Calculated properties

Within HISS, molecular O2 at an interstitial site in a-In-Zn-O (In:Zn atomic ratio 1:2) (at a site beside a void where it rests at charge 0 as a triplet O2 molecule, with O bonded to no metal, and O bonded to Zn at 2.34 Å, Zn at 2.44 Å, Fermi level at the conduction band minimum, against O2 gas) (remark: a learned potential made the glass; not checked against measurements, and a related check on crystals missed; without dispersion; one site in one model; includes a lasting rearrangement of the glass) is found to have a ΔE_f (charge 0) of 1.44 eV.

Si-terminated Mo3Si(110) with an adsorbed P atom was studied in optB88-vdW//rev-vdW-DF2 (remark: the same calculation in rev-vdW-DF2 missed its lab check), where its formation energy referenced to gas-phase PH3 and H2 equals -1.25 eV.

Within HSE06 (relaxed in HSE06), molecular O2 at an interstitial site in a-InGaZnO4 with a reduced density of 4.75 g/cm³ (site next to a void, relaxing at q = 0 to triplet O2 with no O–metal bonds, Fermi level at the CBM, referenced to gas-phase O2) (remark: a learned potential made the glass; not checked against measurements, and a related check on crystals missed; without dispersion; one site in one model; includes a lasting rearrangement of the glass) is found to have a ΔE_f (charge -2) of -0.48 eV.

the CCCHCHCHCH ring adsorbed on Mo(321) was studied in rev-vdW-DF2 (remark: this method missed its lab check), where its formation energy referenced to gas-phase CH4 and H2 equals 4.64 eV.

Within RPBE, the Ru vacancy on hcp Ru(10-11) (in a larger cell of 144 sites, ideal cut, lowest-energy termination) (remark: not checked against measurements) is found to have an energy of formation, E_f, measured from the bulk of 1.07 eV.

Al(N(CH3)2) adsorbed on Al/Ni-terminated NiAl(110) precovered with 6.4 O per nm² (surface cell area 0.94 nm²) was studied in r2SCAN+rVV10//rev-vdW-DF2 (remark: the same calculation in rev-vdW-DF2 missed its lab check on clean surfaces; the search may have missed a lower arrangement of the layer), where its ΔE_f [Al(s), CH4(g), NH3(g), H2(g) reference] equals 0.05 eV and its change in E_ads with respect to the pristine surface (positive = less strongly bound) equals -0.70 eV.

Within r2SCAN+rVV10//rev-vdW-DF2, CHC(O)O* on Rh(111) (remark: the same calculation in rev-vdW-DF2 missed its lab check; the slab's lower magnetic state isn't used) is found to have an E_form (ref. CH4(g), H2O(g), H2(g)) of 3.34 eV.

Within HSE, interstitial F in amorphous In-Ga-Zn oxide (In:Ga:Zn = 1:1:4) (at a site where it rests at charge -1 as a fluoride ion, with F bonded to Zn at 2.06 Å, In at 2.16 Å, Zn at 2.48 Å, Fermi level at the conduction band minimum, against ½F2) (remark: a learned potential made the glass; not checked against measurements; one site in one model) is found to have a ΔE_f (charge -1) of -3.41 eV.

CH3CH(CH3)NCHCNC(CH2)CH3(ads) on NiSi2(111) with Si termination was studied in RPBE//rev-vdW-DF2 (remark: the same calculation in rev-vdW-DF2 missed its lab check), where its E_form (ref. CH4(g), NH3(g), H2(g)) equals 10.26 eV.

CCHCC(C)O* on Ir(211) was studied in optB88-vdW//rev-vdW-DF2 (remark: the same calculation in rev-vdW-DF2 missed its lab check), where its E_form (ref. CH4(g), H2O(g), H2(g)) equals 6.36 eV.

Within r2SCAN+rVV10//rev-vdW-DF2, Co(cyclo[C(CHCH3)CHCHCHCH])(EtCp) adsorbed on Co(0001) (remark: the same calculation in rev-vdW-DF2 missed its lab check; its magnetic state may differ from rev-vdW-DF2's) is found to have an E_form (ref. Co(s), CH4(g), H2(g)) of 14.04 eV.

Within rev-vdW-DF2, CCCHCHCC adsorbed on Si/Ti-terminated C54-TiSi2(131) (axes a < b < c) (remark: this method missed its lab check) is found to have a formation energy referenced to gas-phase CH4 and H2 of 7.04 eV.

Within HISS, a vacant O site near the interface of the HfO2/SiO2 stack on the (110) face of Si (4.8 Å into the amorphous HfO2 from interface 2, the first interface of SiO2 with HfO2, at a site bonded to 3 Hf, Fermi level at the VBM of Si, against O2 molecules) (remark: one site in one model; not converged with the cell's size; a lower structure may be missing; not checked against measurements) is found to have a ΔE_f, charge state +2 of 4.38 eV.

Within RPBE//rev-vdW-DF2, NH2(ads) on TaSi2(10-12) with Si termination (remark: the same calculation in rev-vdW-DF2 missed its lab check) is found to have a formation energy referenced to gas-phase NH3 and H2 of -0.74 eV.

SiF2CH3/MoSi2(10-11) (hexagonal phase, Si termination) was studied in RPBE//rev-vdW-DF2 (remark: the same calculation in rev-vdW-DF2 missed its lab check; some starts fell apart, so it may be short-lived), where its formation energy relative to CH4(g), SiH4(g), HF(g) and H2(g) equals -2.05 eV.

Within HSE, oxygen vacancy near the Al2O3/Si(001) interface (4.3 Å into the amorphous Al2O3 from interface 1, the upper (001) face of Si against Al2O3, at a site bonded to 3 Al, Fermi level at the VBM of Si, against O2 molecules) (remark: one site in one model; not checked against measurements) is found to have a ΔE_f, charge state 0 of 6.43 eV.